Calculated properties

* In2BP3 (I-4m2): AM05 calculated lowest direct bandgap 0.275 eV